Computed values

crystal, symmetry, system, theory, remark, result
additional Ti atom in carbon-doped oxide (SiCOH) with one methyl per Si atom, -, "charge +1, mean over cells' lowest sites", r2SCAN, this method missed its lab check; the glass is a bond-switching model, shortest Ti–X distance (X = any atom) 1.72 Å
Co, No. 194, "Ti_Co at an edge ⟨a⟩ dislocation with a prismatic glide plane, Burgers vector 1/3⟨11-20⟩, line along [0001], glide plane (1-100), one defect per 8.2 Å of line", RPBE, -, distance between Ti and its closest neighboring atom at the core 2.48 Å; Löwdin charge on Ti at the dislocation core 0.19 e; Hirshfeld magnetic moment of Ti at the dislocation core 0.83 Bohr magnetons; core-centre distance of the minimum-energy site 1.4 Å; excess Voronoi volume of its most stable site in the clean dislocation core 18.3 %